{"formula": "LiNd2S3", "sg": "Immm", "case": "(011) surface", "xc": "r2SCAN", "E_surf [J m-2]": 0.62}
{"formula": "Ta4FeGa", "sg": "P3m1", "xc": "r2SCAN, from the optical spectrum", "ħω_p (Drude) [eV]": 2.47}
{"formula": "Ag2CdZn3Ga2S8", "sg": "P-4", "case": "(110) surface", "xc": "r2SCAN+rVV10", "E_surf [J m-2]": 0.63}
{"formula": "Nb4CrSi3", "sg": "I4/mcm, No. 140", "xc": "r2SCAN", "rms group velocity of electrons at the Fermi energy [10⁵ m/s]": 2.40, "a-axis plasma frequency [eV]": 1.98, "b-axis plasma energy ħω_p [eV]": 1.98, "Drude plasma frequency for E ∥ c [eV]": 1.86}
{"formula": "Mg2Cd3TeS4", "sg": "I-4m2, No. 119", "xc": "phonons at Γ and the response to a field (r2SCAN)", "ε_s (AMSET input)": 8.4, "effective polar phonon frequency in energy units [meV]": 35}
{"formula": "Cu3MgAs4O14", "sg": "P1, No. 1", "case": "element: Cu", "xc": "harmonic phonons (r2SCAN+U, with PBEsol+U's Born charges)", "lowest ω_opt(Γ) (r2SCAN+U, < 0 if imaginary) [cm^-1]": 73, "max. phonon frequency at q = 0 (r2SCAN+U, without NAC) [cm^-1]": 975, "min ω_ph(q) over cell-doubling q (r2SCAN+U, < 0 if imaginary) [cm^-1]": 49, "frequency of the most unstable phonon mode from r²SCAN+U (negative, or 0 if all modes are stable) [cm^-1]": 0, "highest lattice vibrational frequency from r2SCAN with a Hubbard U correction [cm^-1]": 993, "average phonon frequency (r2SCAN+U) [cm^-1]": 399}
{"formula": "ScRhGa3", "sg": "Pnma, No. 62", "case": "spin-orbit: if heavy", "xc": "anisotropic Eliashberg theory in r2SCAN", "r2SCAN superconducting critical temperature from the anisotropic Eliashberg equations with any spin–orbit coupling (SOC) correction applied [K]": 0.8}
{"formula": "Mg16TiAl12", "sg": "I-43m, No. 217", "case": "NSP calculation", "xc": "r2SCAN", "K_0 [GPa]": 57}
{"formula": "MgBe2Te3", "sg": "Cc, No. 9", "xc": "HSE06", "κ_ph at 300 K along the most thermally conductive direction, from the BTE at the HSE06 level [W/(m K)]": 16.72}
{"formula": "PrAg3Se3", "sg": "P-31m, No. 162", "xc": "HSE06", "remark": "4f levels left out", "calculated E_g (direct) [eV]": 1.60, "calculated band gap in the presence of spin-orbit coupling [eV]": 1.49}
{"formula": "ScTiNi2Sn2", "sg": "P-4m2, No. 115", "case": "spin-orbit: if heavy", "xc": "the Boltzmann equation for a metal (r2SCAN, scaled by Ziman's formula, with PBEsol's spin-orbit correction)", "electrical resistivity due to phonon scattering at 77 K in the Ziman approximation, using r2SCAN with any correction for spin-orbit interaction [micro-ohm cm]": 9.96}
{"formula": "Li2WS4", "sg": "I-42m, No. 121", "xc": "a thermal average over PBEsol's bands (fitted to HSE06's, with spin-orbit coupling)", "HSE06 conductivity effective mass of electrons [mₑ]": 0.818}
{"formula": "α-strontium metagermanate", "xc": "r2SCAN", "calculated Kane energy at the minimum direct band gap [eV]": 0.01}
{"formula": "Ca2Al3", "sg": "Fdd2, No. 43", "xc": "r2SCAN", "net magnetic moment μ [μ_B/atom]": 0.00}
{"formula": "Li2BaMg2Ge2", "sg": "R-3m, No. 166", "xc": "r2SCAN+rVV10", "mass density [g/cm3]": 3.63, "decomposition energy (negative if stable) [meV atom⁻¹]": -6, "cohesive energy (E_coh) [eV atom⁻¹]": 2.97, "density of states at the Fermi energy [per eV per atom]": 0.06}
{"formula": "ScZrCoSi2", "sg": "C2/m, No. 12", "xc": "r2SCAN", "remark": "the magnetic order is undecided", "largest atomic magnetic moment [Bohr magnetons]": 0.63, "volume magnetization μ_0M [T]": 0.07, "spin polarization ratio at the Fermi energy (absolute value) [%]": 27, "energy by which FM order is favored over the best competing order [meV per magnetic atom]": 0.0}
{"formula": "ScB3O6", "sg": "Ibam, No. 72", "xc": "r2SCAN", "average volume per atom [Å³ per atom]": 8.9}
{"formula": "CdI2-type hafnium(IV) sulfide", "xc": "r2SCAN+D4", "net magnetic moment μ [μ_B/atom]": 0.00}
{"formula": "La3Rh4P4", "sg": "Immm, No. 71", "xc": "r2SCAN", "mean interband contribution to Im ε between 800 and 2500 nm": 21.9, "⟨σ_abs⟩/V over the 700–1350 nm band for a small sphere in H₂O [μm² per μm³]": 5.3, "⟨σ_abs⟩/V over the 400–700 nm band for a small sphere in H₂O [μm² per μm³]": 12.2}
{"formula": "NaSnN", "sg": "P63mc, No. 186", "xc": "HSE06+D3", "calculated E_g (direct) [eV]": 2.49, "calculated band gap in the presence of spin-orbit coupling [eV]": 1.98, "mass density [g/cm3]": 5.25, "decomposition energy (negative if stable) [meV atom⁻¹]": 17}
{"formula": "Ni5SnAs2", "sg": "Immm, No. 71", "xc": "Eliashberg theory (on r2SCAN's linear response, with PBEsol's spin-orbit correction)", "γ (r2SCAN, with SOC correction if any) [mJ/(mol K²)]": 16.82, "r2SCAN superconducting critical temperature from the anisotropic Eliashberg equations with any spin–orbit coupling (SOC) correction applied [K]": 1.0, "EPC constant λ": 0.44, "isotropic Eliashberg T_c [K]": 0.5, "clean-limit London penetration depth (r2SCAN, with any spin-orbit correction) [nm]": 58, "ξ_clean (r²SCAN, incl. spin-orbit coupling correction, if any) [nm]": 674}
{"formula": "Ho3S2", "sg": "R-3m, No. 166", "xc": "r2SCAN", "remark": "4f levels left out", "calculated band-gap energy [eV]": 0.00}
{"formula": "Ca2TaMoO6", "sg": "P21/c, No. 14", "case": "temperature: 300, grain: 20", "xc": "r2SCAN+U", "remark": "without scattering by spins", "maximum directional κ_L at 300 K from the r2SCAN+U phonon Boltzmann transport equation [W/(m K)]": 6.60, "orientation-averaged κ_ph at 300 K with all elements monoisotopic (Boltzmann transport, r2SCAN with a Hubbard U correction) [W/(m K)]": 6.25, "κ_ph,a (300 K, r2SCAN+U BTE) [W/(m K)]": 6.23, "b-axis κ_L at 300 K from the phonon BTE with r2SCAN+U [W/(m K)]": 5.93, "c-axis lattice thermal conductivity at 300 K from the Boltzmann transport equation with r2SCAN+U [W/(m K)]": 6.51}
{"formula": "rock-salt lanthanum monoselenide", "sg": "Fm-3m, No. 225", "xc": "PBEsol", "mass density [g/cm3]": 6.64, "decomposition energy (negative if stable) [meV atom⁻¹]": -135, "density of states at the Fermi energy [per eV per atom]": 0.64}